Simulation summary

- the reaction CH3OH* → CH2OH* + H* on Ru(10-15) precovered with 1.8 (EtCp) per nm², 1.69 nm² cell: harmonic transition-state theory on optB88-vdW//rev-vdW-DF2 (remark: the same calculation in rev-vdW-DF2 missed its lab check on clean surfaces' barriers) log10 of the forward rate constant in s⁻¹ (200 °C) 7.4, log10 of the forward rate constant in s⁻¹ (300 °C) 8.4, log10 of the forward rate constant in s⁻¹ (400 °C) 9.0, log10 of the backward rate constant in s⁻¹ (300 °C, per site at unit coverages) 4.6
- the reaction CHCHCCHCHCHCCO* → CHCHCCHCHCHC* + CO* on Rh(100): harmonic transition-state theory on rev-vdW-DF2 (remark: this method missed its lab check on barriers) log10 of the forward rate constant in s⁻¹ (200 °C) 6.7, log10 of the forward rate constant in s⁻¹ (300 °C) 7.9, log10 of the forward rate constant in s⁻¹ (400 °C) 8.7, log10 of the backward rate constant in s⁻¹ (300 °C, per site at unit coverages) 1.0
- the reaction IrCp(CO)2* → Ir(cyclo[CCHCHCHCH])(CO)2* + H* on Ir(211) precovered with 7.7 O per nm², 1.82 nm² cell: harmonic transition-state theory on r²SCAN+rVV10//rev-vdW-DF2 (remark: the same calculation in rev-vdW-DF2 missed its lab check on clean surfaces' barriers; an adsorbed state may be short-lived; may be too fast, as any rise to the separated fragments isn't counted; further bonds break past the saddle) log10 of the forward rate constant in s⁻¹ (200 °C) 8.4, log10 of the forward rate constant in s⁻¹ (300 °C) 9.3, log10 of the forward rate constant in s⁻¹ (400 °C) 9.9
- SiHCl3* → SiHCl2* + Cl* on Nb-precovered, Si-terminated NbSi2(10-12) (16.9 Nb/nm²), 1.53 nm² surface supercell: harmonic transition-state theory on RPBE//rev-vdW-DF2 (remark: the surface itself rearranges; the layer rearranges into a lower form than its reference; an adsorbed state may be short-lived; it may split as it lands; counts from the reactant's rearranged layer; the layer is metastable; the path may rise further; only an estimate, as no saddle converged; may be too fast, as any rise to the separated fragments isn't counted; a reactant or product has no intact minimum) log10 of the forward rate constant in s⁻¹ (200 °C) 8.0, log10 of the forward rate constant in s⁻¹ (300 °C) 8.7, log10 of the forward rate constant in s⁻¹ (400 °C) 9.2
- loss of one H atom from adsorbed HCOOH to the Mo(321) surface, leaving HCOO* and H*, at an iodine precoverage of 5.4 atoms per nm², 1.11 nm² surface supercell: harmonic transition-state theory on optB88-vdW//rev-vdW-DF2 (remark: the same calculation in rev-vdW-DF2 missed its lab check on clean surfaces' barriers; the layer rearranges into a higher form than its reference, and a lower one may exist) log10 of the forward rate constant in s⁻¹ (200 °C) 11.7, log10 of the forward rate constant in s⁻¹ (300 °C) 12.1, log10 of the forward rate constant in s⁻¹ (400 °C) 12.3, log10 of the backward rate constant in s⁻¹ (300 °C, per site at unit coverages) 0.5